Calculated properties

RbGe3NbO9 (space group P-6c2) by HSE06 → calculated band gap Eg 5.13 eV
Cu2FeSiS4 (space group #121) by HSE06 → calculated band gap Eg 2.48 eV
Rb3BiNp2Te6 (space group #12) by HSE06 → calculated band gap Eg 2.30 eV
NaTlS3 (space group #8) by HSE06 → calculated band gap Eg 1.93 eV